Relaxed structures from a DFT study of Ga on As's site near the interface of Al2O3 on cation-terminated In0.5Ga0.5As(001)

They can include metastable forms and reference structures, such as a clean host or a free molecule. Learned potentials proposed many of the starting structures, and made any amorphous part.

A periodic cell (Al58As47Ga29H2In28O98, charge +2), relaxed in r2SCAN:
262
Lattice="11.849 0 0 0 11.7451 0 0.4268 0.5867 31.418" pbc="T T T"
In 0.635 0.287 0.006
In 6.496 5.874 0.098
O 8.373 10.993 0.056
H 5.577 2.26 0.23
In 11.341 6.697 0.341
Ga 9.193 0.949 0.48
Ga 2.659 3.641 0.809
Ga 8.172 3.231 0.877
Ga 9.086 9.41 0.929
Ga 3.042 9.341 1.02
As 10.121 4.761 1.696
As 4.474 4.968 1.688
As 4.664 10.939 1.711
As 1.554 7.588 1.83
As 7.573 7.655 1.815
As 1.7 1.725 1.933
As 10.613 10.925 2.059
In 6.268 3.345 2.887
In 11.827 3.324 3.153
In 5.894 9.195 3.183
Ga 3.264 0.34 3.347
Ga 3.029 6.229 3.302
Ga 8.965 6.222 3.339
In 0.229 9.151 3.477
Ga 9.305 11.802 3.852
As 4.642 1.949 4.589
As 1.676 4.692 4.669
As 7.582 4.747 4.739
As 4.385 7.721 4.735
As 10.344 7.7 4.771
As 7.557 10.493 4.818
As 1.807 10.7 4.819
As 10.359 1.947 4.856
Ga 3.158 3.283 6.103
In 6.036 0.409 6.198
In 0.133 6.201 6.195
In 6.004 6.231 6.185
In 0.159 0.386 6.272
Ga 8.925 3.361 6.29
Ga 8.99 9.1 6.298
Ga 3.081 9.169 6.266
As 1.793 1.863 7.649
As 4.424 4.749 7.64
As 7.633 1.814 7.707
As 10.374 4.766 7.69
As 1.705 7.683 7.675
As 7.6 7.657 7.706
As 4.467 10.646 7.673
As 10.367 10.626 7.665
Ga 3.086 0.342 9.133
In 0.132 3.273 9.137
In 6.012 3.292 9.144
Ga 3.068 6.198 9.115
In 11.938 9.135 9.146
Ga 9.012 0.333 9.151
Ga 9 6.211 9.152
In 6.022 9.159 9.166
As 4.435 1.805 10.601
As 10.39 1.782 10.601
As 7.637 4.749 10.597
As 1.701 4.77 10.592
As 4.44 7.629 10.591
As 10.364 7.649 10.618
As 1.69 10.619 10.573
As 7.65 10.604 10.603
Ga 3.052 3.284 12.024
Ga 9.015 3.277 12.034
Ga 3.021 9.088 11.986
In 11.957 0.3 12.106
In 6.074 0.358 12.055
In 6.059 6.201 12.107
In 11.96 6.191 12.117
Ga 8.979 9.095 12.061
As 4.421 10.545 13.36
As 1.677 1.868 13.499
As 7.657 1.857 13.509
As 4.434 4.7 13.508
As 10.333 10.529 13.52
As 10.38 4.682 13.563
As 7.672 7.635 13.599
As 1.688 7.692 13.569
Ga 3.094 0.306 14.739
Ga 9.005 0.329 14.903
Ga 3.068 6.159 14.945
In 5.989 9.169 14.91
In 5.984 3.228 15.02
In 11.942 3.248 15.119
Ga 9.032 6.099 15.073
In 11.812 9.017 15.078
As 1.636 10.718 16.186
As 4.512 1.495 16.327
As 7.478 10.786 16.31
As 4.511 7.586 16.393
As 10.382 1.61 16.504
As 7.671 4.559 16.532
As 1.786 4.736 16.491
As 10.39 7.458 16.691
Ga 2.905 9.072 17.405
Ga 8.755 9.117 17.494
Ga 3.075 2.925 17.613
In 6.427 6.444 17.784
In 0.447 0.485 17.975
Ga 8.894 2.844 18.007
O 1.533 8.015 18.144
In 6.098 0.404 18.256
In 0.5 6.196 18.295
O 7.381 8.163 18.389
O 1.629 2.124 18.571
O 7.866 1.509 18.921
O 4.353 3.338 18.933
H 9.652 3.712 19.048
O 2.802 10.05 19.084
O 8.742 10.162 19.13
O 3.371 6.018 19.502
O 4.36 0.706 19.594
Al 1.358 8.998 19.576
O 5.724 10.24 19.678
O 0.722 4.609 19.76
Al 4.594 4.849 19.77
O 6.092 5.826 19.791
Al 7.215 9.294 19.752
O 11.494 9.314 19.819
O 11.689 11.732 19.914
Al 1.162 2.948 20.054
Al 10.201 10.618 20.098
Al 4.05 10.792 20.127
Al 4.389 2.261 20.537
O 11.819 6.953 20.468
Al 8.057 1.474 20.727
O 6.304 2.213 20.9
O 11.503 2.474 20.864
O 2.296 8.334 20.933
Al 3.109 6.817 20.98
O 9.618 0.481 21.1
O 2.62 2.924 21.058
Al 0.479 5.503 21.236
O 7.212 8.211 21.201
Al 11.023 8.325 21.321
O 4.771 4.037 21.366
Al 6.23 6.705 21.352
O 9.619 9.555 21.431
O 8.596 3.091 21.505
Al 11.471 0.779 21.558
O 3.209 10.64 21.8
Al 6.754 3.705 21.886
O 7.386 11.946 21.918
Al 10.321 3.269 21.955
O 2.149 5.66 21.999
O 4.572 6.89 21.973
O 4.324 1.249 22.156
O 10.976 4.903 22.227
O 1.262 0.928 22.382
Al 3.11 4.059 22.398
O 6.96 5.439 22.375
Al 6.014 1.138 22.542
O 9.906 7.376 22.46
Al 8.514 8.548 22.485
O 0.361 9.031 22.495
Al 2.183 9.254 22.457
Al 9.023 11.471 22.784
Al 2.905 12.141 22.778
O 10.908 11.445 23.026
O 11.003 2.411 23.347
O 6.549 2.738 23.359
Al 10.256 5.997 23.471
O 1.635 3.726 23.551
O 2.938 8.093 23.599
Al 0.995 2.079 23.744
O 4.169 4.688 23.728
Al 3.851 6.53 23.747
O 8.56 9.956 23.677
O 7.667 7.65 23.839
Al 11.808 10.175 23.797
O 8.879 1.137 23.959
Al 7.258 5.967 24.078
O 1.772 10.271 24.09
O 6.165 0.511 24.322
O 8.963 5.14 24.307
O 2.848 1.222 24.364
O 11.717 6.338 24.444
Al 7.383 1.789 24.553
Al 1.176 5.104 24.614
O 5.346 6.775 24.665
Al 10.328 1.682 24.944
Al 2.385 8.9 25.071
Al 8.209 8.885 25.087
O 12.13 1.482 25.233
Al 5.073 4.524 25.235
O 2.59 6.001 25.153
O 10.962 9.464 25.179
O 6.815 4.751 25.316
O 6.366 9.496 25.32
O 9.444 7.5 25.652
Al 11.363 7.692 25.723
Al 6.148 11.184 25.687
Al 3.784 1.342 25.836
Al 8.547 4.127 25.803
Al 5.414 8.117 25.815
O 10.241 3.33 25.976
O 7.871 2.469 26.066
O 4.633 2.939 26.072
O 1.087 4.285 26.203
O 1.212 8.293 26.226
O 3.732 8.654 26.192
O 9.768 12.212 26.292
O 4.652 11.664 26.507
Al 10.263 10.452 26.605
O 8.568 9.664 26.691
Al 0.844 0.937 26.751
Al 2.58 5.209 26.849
O 4.475 5.333 26.817
O 12.159 11.061 26.873
O 2.511 1.33 27.126
Al 11.586 3.596 27.117
O 11.108 6.455 27.103
O 6.542 7.468 27.076
O 7.006 11.883 27.111
Al 9.348 6.598 27.156
Al 8.397 1.243 27.37
O 8.637 4.991 27.423
Al 2.629 8.034 27.567
Al 4.687 3.691 27.778
O 11.727 1.966 27.854
O 1.885 6.45 27.933
Al 5.529 6.363 28.112
Al 7.62 8.827 28.052
O 10.809 9.414 28.13
O 2.946 3.981 28.197
Al 5.556 11.432 28.237
O 4.14 7.499 28.447
O 5.954 9.662 28.405
Al 0.494 10.19 28.361
Al 12.102 6.178 28.501
O 8.841 7.489 28.535
O 6.03 4.679 28.587
O 4.814 2.166 28.697
O 7.856 2.588 28.729
O 12.053 4.406 28.714
O 2.026 9.363 28.677
Al 3.212 1.408 28.756
O 9.348 12.23 28.81
Al 7.775 4.335 28.875
O 3.866 11.542 29.068
Al 11.003 1.01 29.165
Al 1.738 3.799 29.501
Al 5.126 8.522 29.488
Al 9.996 8.526 29.471
O 8.432 9.609 29.511
O 12.21 11.504 29.511
O 6.246 7.195 29.713
O 11.407 7.189 29.709
O 6.585 11.868 29.692
Al 8.235 11.283 29.841
O 2.073 2.088 29.886
Al 2.948 10.303 29.872
In 6.338 2.082 30.173
O 8.009 4.775 30.627
O 11.061 1.78 30.737
O 4.125 9.258 30.681
O 2.045 4.788 30.889
O 10.48 8.94 31.171
O 2.219 10.87 31.345

A periodic cell (Al58As47Ga29H2In28O98), relaxed in r2SCAN:
262
Lattice="11.849 0 0 0 11.7451 0 0.4268 0.5867 31.418" pbc="T T T"
In 6.483 5.943 0.108
O 8.367 10.948 0.121
In 0.486 0.178 0.181
H 5.382 2.362 0.183
In 11.348 6.697 0.36
Ga 8.988 0.967 0.678
Ga 8.126 3.285 0.673
Ga 2.677 3.637 0.823
Ga 3.044 9.339 1.045
Ga 9.188 9.417 0.973
As 10.153 4.728 1.662
As 4.534 4.895 1.704
As 4.682 10.933 1.709
As 1.638 7.514 1.817
As 7.619 7.673 1.829
As 1.728 1.727 1.938
As 10.827 10.717 2.142
In 6.365 3.235 2.839
Ga 9.122 0.456 3.183
In 11.871 3.338 3.181
In 5.979 9.252 3.212
Ga 3.287 0.344 3.346
Ga 3.123 6.194 3.282
Ga 9 6.183 3.308
In 0.324 9.026 3.5
As 4.681 1.937 4.595
As 7.751 10.621 4.62
As 1.748 4.692 4.676
As 7.62 4.699 4.71
As 4.457 7.72 4.715
As 10.39 1.871 4.762
As 10.391 7.627 4.78
As 1.875 10.644 4.819
In 6.145 0.351 6.088
Ga 3.2 3.256 6.101
In 6.067 6.214 6.144
In 0.175 0.365 6.165
Ga 9.017 3.309 6.2
In 0.179 6.159 6.199
Ga 9.028 9.163 6.158
Ga 3.163 9.156 6.259
As 1.816 1.813 7.616
As 4.476 4.744 7.624
As 7.672 7.678 7.634
As 4.56 10.643 7.648
As 10.408 10.621 7.62
As 7.684 1.794 7.656
As 10.414 4.717 7.679
As 1.758 7.669 7.664
Ga 3.142 0.327 9.084
Ga 9.051 0.32 9.099
In 0.178 3.23 9.105
In 6.068 3.266 9.091
Ga 3.113 6.183 9.094
Ga 9.04 6.208 9.089
In 6.086 9.129 9.123
In 11.971 9.131 9.095
As 1.732 10.605 10.543
As 4.476 1.797 10.578
As 10.419 1.764 10.59
As 1.736 4.745 10.574
As 7.677 4.741 10.564
As 4.484 7.623 10.576
As 10.4 7.64 10.589
As 7.693 10.587 10.584
In 6.107 0.341 12.02
Ga 3.09 3.268 12.001
Ga 9.043 3.266 12.006
Ga 3.054 9.078 11.96
Ga 9.016 9.083 12.034
In 11.993 0.28 12.072
In 6.093 6.18 12.074
In 11.99 6.176 12.08
As 4.447 10.539 13.351
As 7.68 1.845 13.497
As 1.705 1.852 13.487
As 4.462 4.692 13.502
As 10.363 10.518 13.511
As 10.404 4.677 13.552
As 7.699 7.62 13.586
As 1.714 7.677 13.554
Ga 3.115 0.293 14.733
Ga 9.024 0.315 14.887
Ga 3.087 6.147 14.932
In 6.012 9.153 14.89
In 6.008 3.212 15.006
In 11.961 3.233 15.096
Ga 9.053 6.09 15.061
In 11.835 9.001 15.061
As 1.647 10.711 16.189
As 4.518 1.497 16.334
As 7.487 10.779 16.304
As 4.522 7.582 16.391
As 10.388 1.605 16.501
As 7.684 4.552 16.533
As 1.794 4.727 16.487
As 10.402 7.455 16.69
Ga 2.912 9.065 17.408
Ga 8.761 9.113 17.493
Ga 3.072 2.921 17.621
In 6.432 6.435 17.786
In 0.446 0.481 17.977
Ga 8.897 2.837 18.007
O 1.539 8.009 18.152
In 6.096 0.403 18.253
In 0.504 6.187 18.291
O 7.391 8.154 18.395
O 1.624 2.121 18.587
O 7.857 1.512 18.932
O 4.341 3.336 18.95
H 9.658 3.689 19.061
O 2.804 10.046 19.092
O 8.74 10.164 19.13
O 3.349 6.012 19.516
O 4.359 0.705 19.613
Al 1.357 8.998 19.577
O 5.721 10.234 19.682
O 0.703 4.605 19.77
Al 4.579 4.848 19.785
O 6.074 5.829 19.797
Al 7.215 9.291 19.752
O 11.496 9.319 19.827
O 11.684 11.739 19.925
Al 1.15 2.946 20.069
Al 10.196 10.622 20.105
Al 4.048 10.792 20.138
O 11.805 6.951 20.476
Al 4.378 2.26 20.556
Al 8.044 1.48 20.737
O 6.291 2.22 20.916
O 11.494 2.476 20.89
O 2.282 8.333 20.94
Al 3.087 6.811 20.994
O 9.607 0.483 21.106
O 2.606 2.921 21.074
Al 0.454 5.499 21.247
O 7.199 8.21 21.204
Al 11.014 8.325 21.328
O 4.753 4.037 21.383
Al 6.209 6.708 21.36
O 9.609 9.547 21.424
O 8.587 3.091 21.526
Al 11.466 0.779 21.574
O 3.199 10.642 21.808
Al 6.74 3.707 21.91
O 7.375 11.951 21.924
Al 10.311 3.264 21.99
O 2.125 5.653 22.007
O 4.551 6.887 21.98
O 4.309 1.247 22.18
O 10.954 4.904 22.244
O 1.249 0.93 22.41
Al 3.087 4.058 22.42
O 6.935 5.445 22.385
O 9.893 7.377 22.463
Al 8.503 8.549 22.49
O 0.348 9.031 22.506
Al 2.169 9.257 22.461
Al 6.003 1.134 22.563
Al 9.013 11.48 22.795
Al 2.889 12.135 22.808
O 10.898 11.441 23.021
O 10.997 2.409 23.381
O 6.538 2.732 23.375
Al 10.228 6.005 23.488
O 1.617 3.723 23.574
O 2.918 8.097 23.602
O 4.153 4.689 23.746
O 8.55 9.96 23.672
Al 0.991 2.068 23.796
Al 3.828 6.531 23.774
O 7.651 7.661 23.842
Al 11.796 10.18 23.808
O 8.876 1.138 23.968
Al 7.204 5.987 24.095
O 1.765 10.286 24.084
O 6.165 0.499 24.328
O 8.926 5.151 24.307
O 2.816 1.231 24.391
O 11.695 6.34 24.451
Al 7.376 1.776 24.569
Al 1.147 5.101 24.638
O 5.334 6.81 24.657
Al 10.308 1.698 24.987
Al 2.37 8.913 25.072
Al 8.189 8.902 25.093
O 2.561 6.004 25.156
O 10.949 9.484 25.189
O 12.11 1.496 25.293
Al 5.039 4.489 25.262
O 6.774 4.75 25.312
O 6.346 9.516 25.318
O 9.434 7.517 25.641
Al 11.348 7.707 25.733
Al 6.116 11.197 25.716
Al 8.522 4.138 25.798
Al 5.393 8.141 25.822
Al 3.72 1.34 25.892
O 10.226 3.353 25.986
O 7.866 2.478 26.063
O 4.59 2.926 26.101
O 1.06 4.288 26.226
O 1.195 8.303 26.214
O 3.71 8.678 26.19
O 9.741 12.227 26.317
O 4.614 11.671 26.516
Al 10.248 10.468 26.634
O 8.547 9.681 26.69
Al 0.777 0.956 26.842
O 4.435 5.332 26.81
Al 2.554 5.216 26.873
O 12.128 11.067 26.908
O 11.092 6.462 27.103
Al 9.333 6.618 27.149
O 6.518 7.482 27.067
O 6.971 11.919 27.123
O 2.459 1.336 27.185
Al 11.556 3.606 27.157
Al 8.37 1.265 27.414
O 8.603 5.022 27.387
Al 2.597 8.062 27.575
Al 4.646 3.686 27.816
O 11.643 1.984 27.927
O 1.86 6.473 27.931
Al 5.502 6.384 28.115
Al 7.603 8.848 28.065
O 10.785 9.41 28.135
O 2.912 3.994 28.225
Al 5.538 11.475 28.275
O 4.116 7.525 28.43
O 5.937 9.694 28.393
Al 0.446 10.219 28.419
Al 12.083 6.186 28.512
O 8.82 7.508 28.52
O 5.986 4.696 28.568
O 4.784 2.163 28.732
O 7.819 2.631 28.698
O 12.037 4.42 28.737
O 1.992 9.388 28.688
Al 3.17 1.415 28.832
Al 7.734 4.38 28.836
O 9.304 12.25 28.851
O 3.847 11.547 29.083
Al 10.933 1.059 29.303
Al 5.11 8.549 29.473
Al 9.976 8.52 29.484
O 8.413 9.619 29.515
Al 1.712 3.788 29.551
O 12.136 11.526 29.557
O 6.224 7.226 29.691
O 11.386 7.188 29.711
O 6.583 11.895 29.721
O 1.999 2.077 29.931
Al 2.936 10.307 29.896
Al 8.227 11.284 29.909
In 6.37 2.114 30.226
O 8.001 4.938 30.51
O 4.124 9.263 30.675
O 10.931 1.741 30.913
O 2.061 4.804 30.904
O 10.487 8.931 31.157
O 2.22 10.862 31.363

A periodic cell (Al58As47Ga29H2In28O98, charge -2), relaxed in r2SCAN:
262
Lattice="11.849 0 0 0 11.7451 0 0.4268 0.5867 31.418" pbc="T T T"
In 6.554 5.645 0.037
In 0.497 0.094 0.129
Ga 8.998 3.03 0.066
O 7.93 10.629 0.143
Ga 2.689 3.365 0.279
In 11.376 6.632 0.318
In 6.179 0.279 0.386
Ga 2.946 9.169 0.909
Ga 9.003 9.323 0.886
As 4.363 4.814 1.54
As 10.229 4.716 1.65
Ga 7.68 1.871 1.708
As 1.541 7.482 1.833
As 7.557 7.499 1.778
As 1.712 1.703 1.857
As 4.47 10.673 1.937
As 10.591 10.792 1.952
In 5.981 3.273 2.99
In 11.884 3.257 3.118
Ga 8.974 0.436 3.182
Ga 3.097 6.126 3.202
Ga 8.911 6.079 3.263
In 6.007 9.037 3.271
In 0.125 9.123 3.342
Ga 3.077 0.347 3.383
As 10.338 1.844 4.739
As 4.486 1.863 4.711
As 1.704 4.649 4.651
As 7.517 4.664 4.726
As 4.366 7.631 4.742
As 10.315 7.599 4.706
As 7.684 10.546 4.654
As 1.723 10.58 4.812
In 6.064 0.288 6.09
In 0.119 6.148 6.119
In 11.927 0.351 6.166
Ga 3.061 3.228 6.161
Ga 8.952 3.266 6.167
In 6.012 6.186 6.179
Ga 3.064 9.112 6.231
Ga 8.969 9.09 6.156
As 7.62 1.753 7.645
As 4.407 4.707 7.649
As 10.348 4.714 7.64
As 4.458 10.601 7.645
As 10.337 10.579 7.626
As 1.702 1.778 7.666
As 1.681 7.623 7.657
As 7.61 7.654 7.67
Ga 3.071 0.303 9.093
Ga 8.985 0.288 9.092
In 6.018 3.233 9.086
In 11.932 3.236 9.106
Ga 3.052 6.16 9.096
Ga 8.993 6.181 9.087
In 6.015 9.122 9.123
In 11.917 9.105 9.087
As 10.351 1.746 10.592
As 4.425 1.773 10.582
As 1.674 4.727 10.581
As 7.63 4.714 10.565
As 4.427 7.605 10.582
As 10.352 7.619 10.596
As 1.675 10.576 10.554
As 7.631 10.57 10.595
In 6.062 0.336 12.032
Ga 3.043 3.255 11.997
Ga 8.998 3.254 12.014
Ga 3.012 9.066 11.969
Ga 8.972 9.069 12.034
In 11.945 0.276 12.066
In 6.054 6.169 12.066
In 11.949 6.171 12.09
As 4.405 10.53 13.362
As 1.667 1.841 13.488
As 7.643 1.839 13.508
As 4.424 4.682 13.497
As 10.325 10.511 13.512
As 10.369 4.666 13.56
As 7.663 7.607 13.586
As 1.679 7.67 13.566
Ga 3.082 0.292 14.744
Ga 9.001 0.317 14.895
Ga 3.062 6.144 14.936
In 5.993 9.156 14.891
In 5.976 3.217 15.01
In 11.942 3.235 15.104
Ga 9.025 6.088 15.068
In 11.813 9.011 15.069
As 1.618 10.722 16.211
As 4.504 1.49 16.333
As 7.468 10.782 16.307
As 4.508 7.584 16.387
As 10.378 1.604 16.506
As 7.652 4.56 16.536
As 1.778 4.73 16.494
As 10.388 7.455 16.691
Ga 2.907 9.073 17.406
Ga 8.765 9.13 17.495
Ga 3.076 2.928 17.625
In 6.421 6.459 17.796
In 0.433 0.498 18.017
Ga 8.886 2.844 18.005
O 1.538 8.018 18.153
In 6.094 0.412 18.271
In 0.501 6.202 18.31
O 7.39 8.177 18.393
O 1.631 2.138 18.585
O 7.866 1.511 18.92
O 4.348 3.344 18.941
H 9.65 3.724 19.03
O 2.827 10.04 19.091
O 8.762 10.184 19.119
O 3.379 6.028 19.511
O 4.348 0.712 19.594
Al 1.374 9.003 19.587
O 5.741 10.258 19.676
O 0.739 4.632 19.769
Al 4.594 4.85 19.787
O 6.084 5.842 19.791
Al 7.239 9.313 19.76
O 11.523 9.347 19.833
O 11.686 11.773 19.952
Al 1.169 2.965 20.072
Al 10.214 10.653 20.123
Al 4.061 10.8 20.144
O 11.81 6.966 20.469
Al 4.398 2.257 20.571
Al 8.038 1.483 20.739
O 11.486 2.511 20.821
O 6.299 2.215 20.887
O 2.288 8.328 20.945
Al 3.117 6.818 20.998
O 9.602 0.498 21.103
O 2.622 2.936 21.085
O 7.219 8.218 21.191
Al 0.475 5.519 21.255
Al 11.032 8.348 21.335
O 4.773 4.031 21.372
Al 6.221 6.721 21.362
O 9.614 9.544 21.4
O 8.592 3.102 21.499
Al 11.452 0.852 21.631
O 3.22 10.623 21.797
Al 6.735 3.693 21.911
O 7.37 11.924 21.895
Al 10.319 3.291 21.952
O 2.143 5.664 21.989
O 4.573 6.931 21.979
O 4.332 1.201 22.161
O 10.975 4.917 22.239
O 1.278 0.929 22.379
Al 3.089 4.082 22.437
O 6.946 5.442 22.358
O 9.925 7.395 22.462
Al 8.523 8.553 22.488
O 0.366 9.05 22.519
Al 2.184 9.252 22.471
Al 6.012 1.081 22.6
Al 9.011 11.486 22.792
Al 2.901 12.111 22.815
O 10.896 11.429 23.003
O 11.034 2.315 23.25
O 6.546 2.685 23.349
Al 10.287 6.039 23.505
O 1.623 3.745 23.598
O 2.91 8.101 23.628
O 4.182 4.743 23.699
O 8.577 9.962 23.655
Al 1.065 2.056 23.793
Al 3.827 6.555 23.82
O 7.64 7.683 23.819
Al 11.831 10.221 23.817
O 8.87 1.152 23.931
Al 7.26 5.996 24.057
O 1.817 10.33 24.065
O 8.955 5.174 24.235
O 6.201 12.185 24.348
O 2.823 1.288 24.35
O 11.772 6.357 24.44
Al 7.362 1.756 24.587
Al 1.199 5.103 24.729
O 5.325 6.823 24.704
Al 10.326 1.675 24.917
Al 8.199 8.934 25.088
Al 2.425 8.973 25.099
O 12.111 1.421 25.221
Al 5.056 4.601 25.245
O 6.806 4.769 25.241
O 2.642 5.95 25.232
O 11.039 9.55 25.228
O 6.378 9.531 25.363
O 9.503 7.553 25.542
Al 8.554 4.138 25.715
Al 11.424 7.764 25.717
O 10.27 3.36 25.788
Al 6.107 11.21 25.838
Al 3.718 1.434 25.885
Al 5.423 8.154 25.893
O 7.871 2.51 26.028
O 4.655 2.989 25.959
O 1.264 8.311 26.211
O 3.75 8.732 26.212
O 9.765 0.492 26.273
O 1.064 4.281 26.298
O 4.589 11.765 26.504
O 8.606 9.695 26.675
Al 10.298 10.502 26.7
Al 0.767 1.02 26.83
O 4.534 5.34 26.875
Al 2.635 5.086 27.027
O 2.417 1.463 27.113
Al 11.452 3.645 27.105
O 11.159 6.558 27.062
Al 9.393 6.652 27.06
O 6.591 7.448 27.061
O 12.126 11.146 27.053
O 8.715 5.058 27.24
O 6.973 12.045 27.17
Al 8.471 1.291 27.392
Al 2.624 8.073 27.606
Al 4.868 3.637 27.744
O 11.569 2.031 27.852
O 1.925 6.436 27.974
Al 7.629 8.843 28.028
Al 5.607 6.327 28.128
O 3.12 3.783 28.197
O 10.832 9.437 28.193
O 4.929 2.051 28.45
O 4.18 7.529 28.407
O 6.023 9.683 28.373
Al 5.445 12.053 28.353
O 8.662 2.689 28.511
O 6.241 4.621 28.472
Al 12.117 6.195 28.479
O 8.87 7.48 28.455
Al 0.401 10.363 28.605
Al 7.987 4.259 28.727
O 11.786 4.474 28.684
O 1.991 9.488 28.691
Al 3.103 1.91 28.763
O 9.29 12.08 28.835
O 3.726 11.858 29.121
Al 10.701 1.31 29.267
Al 5.203 8.555 29.43
Al 9.988 8.485 29.465
O 8.436 9.528 29.486
O 6.217 7.123 29.731
O 11.438 7.194 29.69
O 11.837 11.697 29.727
Al 3.041 10.448 29.792
Al 8.126 11.184 29.826
O 6.537 11.957 29.795
O 1.743 2.094 29.906
Al 0.664 3.507 30.038
O 8.35 4.84 30.388
O 10.951 2.623 30.523
O 4.191 9.349 30.594
H 4.132 3.29 30.704
O 1.508 4.644 31.055
O 10.444 8.845 31.172
O 2.168 10.767 31.272
